Simulation summary

Crystal & Theory & Remark & Electronic energy change of the reaction, ΔE [eV] & ΔG_rxn (200 °C, each gas at 1 bar) [eV] & ΔG_rxn (300 °C, each gas at 1 bar) [eV] & ΔG_rxn (400 °C, each gas at 1 bar) [eV] \\
\hline
reaction ZrCp2Cl2(g) + 17/2 SiH2Cl2(g) → ZrSi2(s) + 13/2 SiCl2(g) + 5 C2H4(g) + 1/2 H2(g) + 6 HCl(g) & RPBE//rev-vdW-DF2 & this method missed its lab check, putting depositions too far uphill & 13.52 & 7.26 & 5.95 & 4.66 \\
overall reaction RhF6(g) + 3 Zn(C2H5)2(g) → Rh(s) + 3 ZnF2(g) + 3 C2H4(g) + 3 C2H6(g) & RPBE//rev-vdW-DF2 & this method missed its lab check, putting depositions too far uphill & -8.44 & -11.77 & -12.42 & -13.06 \\